Simulation summary

AlN (P63mc) at a doping level of 1.3×10²¹ cm⁻³ (2.78% substitution of N by As), neutral dopants in a periodic supercell, undoped r2SCAN lattice parameters, without SOC by r2SCAN meta-GGA (remark: not checked against measurements; the valence band edge is ill-defined) => dopant-induced energy shift of the lowest-lying state split from the valence-band edge -0.201 eV, lowest-sublevel spectral weight of the split valence band edge E_v 74 %, doping-induced shift of the second-lowest sublevel of the split valence band edge 0.747 eV, VBM spectral weight (second split component from the bottom) 23 %